Simulation summary

MnAlO₃ (R-3) was studied in r²SCAN (remark: not the ground state), where its formation energy equals -2.59 eV/atom.

RbAlTe₂ (I4/mcm) was studied in SG4, where its formation energy equals -0.70 eV/atom.

La₃Te₂S (P-3m1) was studied in DFT-LDA, where its formation energy equals -1.84 eV/atom.

Na₃Tl₂Br₅ (C2/m) was studied in r²SCAN, where its formation energy equals -1.54 eV/atom.

Sn₃Ge₃S₄Te₂ (Cm) was studied in GGA-PBEsol, where its formation energy equals -0.29 eV/atom.

BaNi₃Ga₂ (P6/mmm) was studied in HSE, where its formation energy equals -0.33 eV/atom.

Ta₅ZrC₃ (P3m1) was studied in MACE-MPA-0 (machine-learned potential), where its formation energy equals -0.61 eV/atom.

Rb2InSbTe4 (P2/m) was studied in optB88-vdW, where its formation energy equals -0.65 eV/atom.

Within revTPSS, Y2IrNi3 (R-3m) is found to have a formation energy of -0.52 eV/atom.

Within GGA-PBEsol, SrMgAl₂ (R3m) is found to have a formation energy of -0.06 eV/atom.

Within r²SCAN, MoGeC₂ (P3m1) is found to have a formation energy of 0.44 eV/atom.

Within HSE, C₃Si₂ (Imm2) is found to have a formation energy of 0.44 eV/atom.

Within optB88-vdW, RbNaH₂ (Amm2) (remark: doubtful: the cell isn't fully relaxed) is found to have a formation energy of -0.07 eV/atom.

Within GGA-PBEsol, AgCuSb (F-43m) is found to have a formation energy of 0.22 eV/atom.

Cd₄Hg₂Se₄TeS (Cm) was studied in optB88-vdW, where its formation energy equals -0.43 eV/atom.

Within DFT-LDA, RbKF₂ (R-3m) is found to have a formation energy of -2.87 eV/atom.